According to r2SCAN meta-GGA, a sheet of Sn3GeSSe7 in Cm (2 layers) has a hole conductivity effective mass (directional harmonic mean) of 0.332 m0.
According to HSE06 hybrid DFT, Co₃Ni₈ in C2/m has an electronic density of states near the Fermi level (within about 0.4 eV) of 0.356 states/eV per atom, an electron spin polarization in an energy window around E_F of -43.59 % and a largest local magnetic moment (spin contribution) of 2.147 Bohr magnetons.